cubic sodium metatantalate (NaTaO₃) in Fd-3m by r2SCAN+rVV10 => total magnetic moment per atom 0.00 Bohr magnetons per atom